First-principles data

crystal, space group, system, functional, result
α-cristobalite SiO2(101) at a surface fluorine coverage of 4.9 nm⁻², -, "Si atom (bonded to N and 3 C) of intact adsorbed SiMe3(NMe2), surface coverage 0.61 nm⁻²", r2SCAN on r2SCAN+rVV10 geometries, "Bader charge of Si (ground state) 2.82 e; Bader charge of Si (with the core hole, counting its charge) 2.01 e; adsorbate's gain of Bader electrons with the core hole (which overstates the charge transfer) 0.08"
beta-Si3N4, P63/m, "Bi on Si's site, charge -1", DFT (r2SCAN), Bader charge of Si (one atom 3.7 Å from the defect's centre) 3.07 e; Bader charge of N (one atom 3.8 Å from the defect's centre) -2.31 e; Bader charge of Si (one atom 3.8 Å from the defect's centre) 3.07 e; Bader charge of N (one atom 5.3 Å from the defect's centre) -2.32 e